formula	space group	theory	result
Ca₃Tl	Fm-3m	r²SCAN	enthalpy of formation -0.21 eV per atom
Cs3EuF7	Cm	r²SCAN shifted to the HSE06 gap	long-wavelength index of refraction 1.76; ion-clamped dielectric constant 3.11; n at 589 nm 1.57; birefringence in the long-wavelength limit 0.123; birefringence at 589 nm 0.183; direct optical absorption onset E_onset at 1 μm⁻¹ 0.85 eV
Ca₉Sn₃N₂	P-3m1	r²SCAN	nitrogen electric field gradient (Vzz) 0.10 ×10²¹ V/m²; EFG asymmetry parameter η at the N site 0.00; N NQCC (absolute value) 0.048 MHz; highest N NQR frequency 0.036 MHz
Ag₅Te₄	I4/m	r²SCAN	Fermi-level density of states g(EF) in the presence of SOC 0.40 per eV per atom